When an ordered monolayer of the alcohol C4H10O (R-OH → RO* + H*, R = butyl, H* on a surface anion) on clean RuO2(110) (1-molecule cell, 2.55 molecules/nm²) is calculated with BEEF-vdW on rev-vdW-DF2 geometries (remark: this kind of calculation missed its lab check; r2SCAN+rVV10's magnetism here may be an artefact; such changes were mostly too negative; without spin, though the layer may be magnetic), the change in work function after coating (Δφ) is -0.86 eV. We ran r²SCAN ΔSCF on r²SCAN+rVV10 geometries on a Cl atom (bonded to Ta, and to Zr of the surface) of intact adsorbed TaCl5 on hydroxylated monoclinic ZrO2(-111), with 4.5 bridging OH per nm² (coverage 0.75 per nm²) (remark: not checked against measurements; a bond of the surface opens) and found that its E_B(Cl 2p3/2) minus mean E_B of the 5 Cl bonded to Ta in gaseous TaCl5 is -2.56 eV, its initial-state contribution to the Cl 2p3/2 core-level shift relative to Cl bonded to Ta in gaseous TaCl5, a mean over 5 such atoms is -1.50 eV and its ΔE_FS(Cl 2p3/2) relative to the mean over 5 Cl atoms bonded to Ta in gaseous TaCl5 is -1.06 eV. When an O atom (bonded to 1 In and 3 Zn; 2.61 Å from the defect) at an O vacancy holding one H (charge -1; as H on metal; the missing O was bonded to 1 In and 2 Zn; nearest metals Zn at 1.2 Å, In at 1.8 Å, Zn at 2.0 Å, Zn at 3.2 Å and Zn at 3.3 Å) in amorphous multicomponent oxide with In, Ga and Zn cations in a mole ratio of 2:1:3 is calculated with r2SCAN (remark: not checked against measurements; a learned potential made the glass; it may ionize in a larger cell; metals trap two of the electrons, and in HSE06 such forms are almost never as stable as charge +1; without the cell's charged background, about 0.2 eV higher per unit of positive charge; with the core hole its sign may differ), the initial-state ΔBE(O 1s) vs. the O mean in the defect-free film is -0.62 eV and the initial-state O 1s core-level shift (CLS) from the same atom's binding energy in the pristine structure is -0.17 eV. We ran optB86b-vdW on monolayer H-WTe2 on a monolayer of polar CuInP2S6 (√3×√3 on 1×1 cells, rotated by 30°, the polar layer strained to fit, the polar layer's dipole towards H-WTe2, which lies on its side with the Cu) (remark: not checked against measurements) and found that its out-of-plane electrostatic potential difference Δφ, vacuum above minus below is 0.574 V. When the reaction P-O + HBr → P-Br + H-O of one molecule with one P-O bond in P2O5-SiO2 glass with an atomic ratio Si:P of 8:1 (model composition Si32P4O74) (no molecule present yet, one scissile bond of 1.6 Å chosen for a low-energy TS, P to be attacked linked to 4 O, leaving-group O linked to 2 P at 133° to that bond) is calculated with r²SCAN+rVV10 (remark: the glass is a bond-switching model), the Bader charge on P at the site of attack is 3.76 e and the atoms-in-molecules (AIM) net charge of the leaving oxygen is -1.57 e. When Ar_{i} in boron carbide (space group Cm, monoclinic) is calculated with HSE06 (remark: the carriers may be the host's own; a lower state may be missing; the guest may have taken a host atom's site; this method missed its lab check), the maximum stable charge state, q_max is 2 e and the lower end of the stable charge-state range is -2 e. When a C atom (in C4H13AlN; bonded to 3 H and N; one of 2 alike) of the adsorbed product of the step O-H* + AlH3(NEtMe2) → O-AlH2(NEtMe2)* + H2 on α-Al2O3 (0001) (hydroxylated, bridging OH: 15.3 nm⁻²) (adsorption density 0.73 nm⁻²) is calculated with r²SCAN on r²SCAN+rVV10 geometries (remark: the product may have lower forms), the C Bader charge (ground state) is 0.30 e, the QTAIM charge of C in the presence of the core hole, including the hole's charge is -0.80 e, the core-hole-induced increase in the adsorbate's Bader electron count (overestimates CT) is 0.08 and the spread of initial-state C 1s binding-energy shifts over like sites (maximum minus minimum) is 0.11 eV. When the reaction Si(acnac)* + Hacnac(g) → Si(acnac)2* + H* (on O) (acnac = 4-iminopent-2-en-2-olate) at a top Si atom (originally bonded to 4 O) on amorphous SiO2 with 1.4 free OH per nm² (1.45 nm² cell) is calculated with rev-vdW-DF2//r²SCAN+rVV10 (remark: not checked against measurements; a state may be metastable; another Si also takes a fifth neighbour, which the equation doesn't show; one patch of a glass that a learned potential made; the site is in a strained three-membered ring; the surface is metastable, as it has a lower form), the reaction energy of the ligand's uptake is -0.55 eV. We ran r2SCAN on Be_{Ga}–As_{Ga} in gallium arsenide (most stable configuration of each charge state) and found that its (+/0) CTL above the VBM is 0.42 eV, its ∂(ε(+1/0) − E_VBM)/∂P is 14 meV/GPa and its pressure coefficient of the (+1/0) transition level relative to the conduction band, as depth below the CBM is 97 meV/GPa. We ran r²SCAN on r²SCAN+rVV10 geometries on a C atom (bonded to O and S, and to O of the surface) of intact adsorbed COS on hydroxylated m-HfO2(-111) with terminal and bridging OH coverages of 2.3 and 2.3 nm⁻² (adsorption density 0.76 nm⁻²) (remark: at best metastable, as a reacted form is lower) and found that its C Bader charge (ground state) is 1.14 e. We ran ωB97M-V/SMD//B3LYP-D4 on the hydrolysis of the Ge-Ge bond in Ge(GeH3)(OH)F-GeH3 (a cluster model of germanium) in aqueous solution (+3 explicit H2O, pure H2O, associative) (remark: this method missed its lab check; in ωB97M-V/SMD it lies below a neighboring minimum, so is no barrier from that side) and found that its ΔG‡(TS1) relative to separated reactants (Ge–O formation + 2 H transfers, 25 °C) is 68.6 kJ/mol and its Gibbs free energy of TS3 (H transfer) relative to the separated reactants at 25 °C is 128.7 kJ/mol. We ran r2SCAN on an O atom (bonded to 2 Ga and 1 Zn at 1.83 to 2.01 Å) in non-crystalline Ga-Zn oxide of metal composition Ga:Zn = 2:1 (no defects, quench #5) (remark: such values missed their lab check; a learned potential made the glass) and found that its ¹⁷O quadrupole coupling C_Q (eQV_zz/h) is 5.15 MHz and its electric field gradient asymmetry parameter is 0.32. We ran r²SCAN+rVV10 on rev-vdW-DF2 geometries on an ordered monolayer of the carboxylic acid C12H25NO2 (R-COOH → RCOO* + H*, R = 11-aminoundecyl, H* on a surface anion) on clean rutile TiO2(110) slab (2-molecule cell, 5.23 molecules/nm²) (remark: not checked against measurements; sensitive to the slab's thickness; not every molecule is bonded to the surface; protons moved, so the layer isn't quite the equation's product) and found that its energy of reaction per attached molecule starting from the unfunctionalised substrate and the gas (negative if downhill) is -2.45 eV. We ran PBEsol on the band of the antisymmetric deformation of CH3 bonded to Al and Mo (the lower in wavenumber of 2 such; one mode per cell) at the reacting site after the step AlMe3 → AlMe2* + Me* on clean (110) surface of molybdenum (in-plane cell area of 1.1 nm²) (remark: such values missed their lab check in r2SCAN+rVV10; the product may have lower forms) and found that its harmonic vibrational wavenumber ν̃ is 1228 cm-1. We ran HSE06 on r²SCAN geometries on a Ga atom (bonded to 5 O; 3.70 Å from the defect) at an O vacancy (charge 0; the missing O was bonded to 1 In and 2 Ga; nearest metals Ga at 1.6 Å, Ga at 2.1 Å, In at 2.2 Å, Ga at 3.0 Å and Ga at 3.3 Å) in amorphous In-Ga oxide (In:Ga = 1:5) (remark: such values missed their lab check; a learned potential made the glass) and found that its C_Q (e²qQ/h) of ⁷¹Ga is -9.9 MHz. When a surface Ge atom (bonded to H and 3 Si; 2.0 Å below the adsorbate-free surface's top heavy atom) beside reacted trisilylamine (split into ClH8NSi3 (with Cl from the slab, with no bond to the surface) and H (on Ge)) on Si0.5Ge0.5(100)-(2×1), with one Cl on each dimer atom (coverage 0.82 per nm²) is calculated with PBEsol ΔSCF on r²SCAN+rVV10 geometries (remark: its lab check passed, but had no case like this; one random arrangement of the alloy; a 3p hole stands in for the 3d one; other products may be lower), the BE(Ge 3d5/2) relative to E_vac of the surface prior to adsorption (single-line experimental calibration) is 35.06 eV and the Ge 3d5/2 CLS relative to the substrate component is 0.10 eV. When O_{i}–Si_{C} in 4H-silicon carbide (space group P63mc, hexagonal) (C(k) site, total magnetization 1 μ_B (q = +1) and 0 μ_B (q = 0)) is calculated with HISS + one-dimensional multiphonon theory with HSE06 coupling (remark: one charge is never the lowest (negative U); other routes probably dominate; such values missed their lab check badly, and real capture can be far faster), the direct NMP electron capture cross section, 300 K, charge state +1 is 1.6e-19 cm². We ran r²SCAN+rVV10 on rescaled rev-vdW-DF2 geometries on one palladium atom replacing aluminum in the outermost plane of the aluminum-terminated (110) face of gamma-TiAl (Miller indices refer to the four-atom cell) (remark: the same calculation in rev-vdW-DF2 missed its lab check on pure metals; the slab may have a lower magnetic state) and found that its substitutional energy of Pd at the Al site (μ_Pd and μ_Al from the pure solids) is -0.40 eV and its E_seg (vs. equivalent site 5.5 Å deep, negative when this site is preferred) is -0.20 eV. When H_i defect in amorphous In-Hf-Zn oxide, cation ratio In:Hf:Zn = 3:1:2 (N = 145 atoms, sample 4) is calculated with DD-PBE0 (remark: a learned potential made the glass; the activation energy is too high, to judge by measurements on In-Ga-Zn oxides), the macroscopic migration barrier, highest saddle on the easiest long-range path minus deepest-site energy, q = +1 is 1.27 eV. We ran PBEsol on HSE06 geometries on interstitial H (charge +1; 1.8 Å into the Si0.5Ge0.5 from the interface; nearest its centre are H at 0.0 Å, Si at 1.7 Å and Si at 1.7 Å) in a stack of SiO2 on Si0.5Ge0.5(001) biaxially strained to the Si lattice constant (remark: atoms' shifts narrowly missed their lab check; one small model of the interface; the alloy is an ordered stand-in; includes a wider rearrangement of the stack) and found that its initial-state Ge 2p binding energy shift due to the defect, for a single atom 3.3 Å from the defect centre is 0.44 eV, its initial-state Si 2p binding energy shift due to the defect, for a single atom 3.3 Å from the defect centre is 0.44 eV, its initial-state Ge 2p binding energy shift due to the defect, for a single atom 3.4 Å from the defect centre is 0.35 eV, its initial-state Si 2p binding energy shift due to the defect, for a single atom 3.4 Å from the defect centre is 0.42 eV, its initial-state Ge 2p binding energy shift due to the defect, for a single atom 3.5 Å from the defect centre is 0.28 eV and its initial-state Si 2p binding energy shift due to the defect, for a single atom 3.6 Å from the defect centre is 0.57 eV. When Au on Si's site next to interstitial vanadium (V, which isn't a vacancy) in diamond cubic Si (space group Fd-3m) (charge -1, spin 3/2, about C3v symmetry, nucleus: Si with 4 Si at 2.35 to 2.36 Å, 6.09 Å from the atom with the most spin, mean of 6 alike) is calculated with PBEsol on HSE06 geometries (remark: sensitive to the k-mesh), the Voronoi spin population of the atom is -0.002 electrons. We ran binary-encounter-Bethe (BEB) theory on G0W0 levels//ωB97X-D3(BJ) on gaseous Cu(acac)(NCMe) (name: (acetonitrile)(acetylacetonato)copper) (remark: not checked against measurements) and found that its σ_ion (total, electron impact, 50 eV) is 25.6 Å², its σ_ion (total, electron impact, 70 eV) is 27.7 Å², its σ_ion (total, electron impact, 100 eV) is 27.8 Å², its σ_ion (total, electron impact, 200 eV) is 23.4 Å², its σ_ion (total, electron impact, 500 eV) is 14.7 Å² and its σ_ion (total, electron impact, 1000 eV) is 9.23 Å². When the protolytic cleavage of a ligand from RhCl3 by CH3C(O)OH yielding Rh(CH3C(O)O)Cl2 and HCl in the gas phase is calculated with PW6B95-D3(BJ)//ωB97X-D3(BJ) (remark: the same calculation in ωB97M-V missed its lab check on activation energies; a ground state's spin is unsure), the activation enthalpy at 298 K relative to the separated reactants on the triplet surface is -23.0 kJ/mol. When an O atom (bonded to 4 In at 2.08 to 2.35 Å) in non-crystalline In-Zn oxide of metal composition In:Zn = 1:2 (no defects, quench #5) is calculated with HSE06 on r²SCAN geometries (remark: such values missed their lab check; a learned potential made the glass), the ¹⁷O quadrupole coupling C_Q (eQV_zz/h) is -2.45 MHz.